Computed values

DFT-r2SCAN run on tetragonal Al6NbV (P4/mmm, No. 123) finished: niobium 4d density of states at the Fermi energy per eV per niobium atom = 0.44, vanadium 3d density of states at the Fermi energy per eV per vanadium atom = 0.61, aluminum 3p density of states at the Fermi energy per eV per aluminum atom = 0.019
DFT-r2SCAN run on orthorhombic BPdTi (Cmcm, No. 63) finished: bare conduction-electron plasma energy E_p = 4.91 eV, lowest bare plasma energy over all polarisations = 2.10 eV, position of the lowest plasmon resonance = 16.60 eV, total solar absorptance of an opaque surface = 41 %, light transmittance τ_v of a 10 nm layer = 21 %, hyperbolic spectral bandwidth Δ(ħω) = 0.08 eV
r²SCAN+rVV10 shifted to the HSE06 gap run on monoclinic C7HClKNO4 (P21/c, No. 14) finished: calculated absorption threshold measured from the band-gap energy = 0.06 eV, direct-transition absorption onset at α = 10 × 10⁴ cm⁻¹ = 2.66 eV, α at 589 nm (direct transitions only) = 0.00 per μm, photovoltaic efficiency limit of a 0.5 μm film from direct optical transitions = 10.6 %
DFT-r2SCAN run on monoclinic InPd6Sr2 (C2/m, No. 12) finished: L* (CIELAB colour) = 78, a* value = 1, CIELAB b* (+ yellow, − blue) = 1, CIE 1976 a,b chroma = 2
DFT-r2SCAN run on monoclinic Li3Np2Se6Y (C2/m, No. 12) finished: magnetisation μ_0M = 0.32 T
DFT-r2SCAN run on monoclinic AuCa4In (P21/m, No. 11) finished: average Bader volume of Ca = 17.8 Å³, average Bader volume of Au = 51.4 Å³, average Bader volume of In = 62.7 Å³
DFT-r2SCAN run on rhombohedral Cu8Mg3Sn (R3m, No. 160) finished: EFG V_zz (Sn) = 0.84 ×10²¹ V/m², tin electric field gradient (EFG) asymmetry parameter = 0.00
r²SCAN+rVV10 shifted to the HSE06 gap run on C20H13NO2 (P21) finished: long-wavelength refractive index = 1.92, ε_∞ = 3.67, real refractive index (589 nm) = 2.09, long-wavelength Δn = 0.489, birefringence (λ = 589 nm) = 0.693, reciprocal dispersive power = 4.2